BaCrIO6 (space group P312) by r²SCAN shifted to the HSE06 gap => optical absorption edge at 1 μm⁻¹ (direct transitions only) 3.84 eV, computed absorption onset energy minus bandgap 0.29 eV, optical absorption edge at 10 μm⁻¹ (direct transitions only) 4.34 eV, α_dir(589 nm) 0.00 per μm, theoretical maximum power conversion efficiency of a 0.5 μm thick solar cell from direct absorption 0.2 %
BaPd(PO4)2 (space group R-3) by r²SCAN shifted to the HSE06 gap => optical absorption edge at 1 μm⁻¹ (direct transitions only) 3.33 eV, computed absorption onset energy minus bandgap 0.05 eV, optical absorption edge at 10 μm⁻¹ (direct transitions only) 3.37 eV, α_dir(589 nm) 0.00 per μm, theoretical maximum power conversion efficiency of a 0.5 μm thick solar cell from direct absorption 2.1 %
Sr2OBr2 (space group Ibam) by r²SCAN+rVV10 shifted to the HSE06 gap => optical absorption edge at 1 μm⁻¹ (direct transitions only) 4.99 eV, computed absorption onset energy minus bandgap 0.21 eV, optical absorption edge at 10 μm⁻¹ (direct transitions only) 6.19 eV, α_dir(589 nm) 0.00 per μm, theoretical maximum power conversion efficiency of a 0.5 μm thick solar cell from direct absorption 0.0 %
divanadium pentoxide (V2O5) (space group Pnma) by r²SCAN+rVV10 shifted to the HSE06 gap => optical absorption edge at 1 μm⁻¹ (direct transitions only) 3.85 eV, computed absorption onset energy minus bandgap 0.29 eV, optical absorption edge at 10 μm⁻¹ (direct transitions only) 3.94 eV, α_dir(589 nm) 0.00 per μm, theoretical maximum power conversion efficiency of a 0.5 μm thick solar cell from direct absorption 0.2 %
C14H20ClIrN2S (space group P-1) by r²SCAN+rVV10 shifted to the HSE06 gap => optical absorption edge at 1 μm⁻¹ (direct transitions only) 3.12 eV, computed absorption onset energy minus bandgap 0.06 eV, optical absorption edge at 10 μm⁻¹ (direct transitions only) 3.50 eV, α_dir(589 nm) 0.00 per μm, theoretical maximum power conversion efficiency of a 0.5 μm thick solar cell from direct absorption 2.5 %
Wadsley–Roth Nb12WO33 by r²SCAN shifted to the HSE06 gap => optical absorption edge at 1 μm⁻¹ (direct transitions only) 4.12 eV, computed absorption onset energy minus bandgap 0.68 eV, optical absorption edge at 10 μm⁻¹ (direct transitions only) 4.50 eV, α_dir(589 nm) 0.00 per μm, theoretical maximum power conversion efficiency of a 0.5 μm thick solar cell from direct absorption 0.1 %
C18H28F6O6Zn (space group P-1) by r²SCAN+rVV10 shifted to the HSE06 gap => optical absorption edge at 1 μm⁻¹ (direct transitions only) 4.37 eV, computed absorption onset energy minus bandgap 0.00 eV, optical absorption edge at 10 μm⁻¹ (direct transitions only) 4.61 eV, α_dir(589 nm) 0.00 per μm, theoretical maximum power conversion efficiency of a 0.5 μm thick solar cell from direct absorption 0.0 %
C6H2PO2F5 (space group P21) by r²SCAN+rVV10 shifted to the HSE06 gap => optical absorption edge at 1 μm⁻¹ (direct transitions only) 5.11 eV, computed absorption onset energy minus bandgap 0.07 eV, optical absorption edge at 10 μm⁻¹ (direct transitions only) 5.11 eV, α_dir(589 nm) 0.00 per μm, theoretical maximum power conversion efficiency of a 0.5 μm thick solar cell from direct absorption 0.0 %
PdPO4·H2O (space group C2/c) by r²SCAN shifted to the HSE06 gap => optical absorption edge at 1 μm⁻¹ (direct transitions only) 2.88 eV, computed absorption onset energy minus bandgap 0.12 eV, optical absorption edge at 10 μm⁻¹ (direct transitions only) 2.92 eV, α_dir(589 nm) 0.00 per μm, theoretical maximum power conversion efficiency of a 0.5 μm thick solar cell from direct absorption 6.0 %
SrBi2O4 (space group C2/m) by r²SCAN+rVV10 shifted to the HSE06 gap => optical absorption edge at 1 μm⁻¹ (direct transitions only) 3.98 eV, computed absorption onset energy minus bandgap 0.25 eV, optical absorption edge at 10 μm⁻¹ (direct transitions only) 4.16 eV, α_dir(589 nm) 0.00 per μm, theoretical maximum power conversion efficiency of a 0.5 μm thick solar cell from direct absorption 0.1 %
CsCuZn2Cl6 (space group C2/c) by r²SCAN+rVV10 shifted to the HSE06 gap => optical absorption edge at 1 μm⁻¹ (direct transitions only) 4.47 eV, computed absorption onset energy minus bandgap 0.37 eV, optical absorption edge at 10 μm⁻¹ (direct transitions only) 5.97 eV, α_dir(589 nm) 0.00 per μm, theoretical maximum power conversion efficiency of a 0.5 μm thick solar cell from direct absorption 0.0 %
KAs2F7 (space group P21/c) by r²SCAN+rVV10 shifted to the HSE06 gap => optical absorption edge at 1 μm⁻¹ (direct transitions only) 6.46 eV, computed absorption onset energy minus bandgap 0.08 eV, optical absorption edge at 10 μm⁻¹ (direct transitions only) 6.67 eV, α_dir(589 nm) 0.00 per μm, theoretical maximum power conversion efficiency of a 0.5 μm thick solar cell from direct absorption 0.0 %